Computed values

At the HSE06 (relaxed in HSE06) level, N occupying the oxygen site in a-InGaZnO4 cooled from the melt at 3 K/ps (In–O bond distances of 2.06, 2.09 and 2.10 Å at this oxygen site before the defect is introduced) (remark: a learned potential made the glass; not checked against measurements, and a related check on crystals missed; the RPA puts such levels lower in energy; one site in one model) shows an E_CBM - E(+1/-1) of 0.84 eV.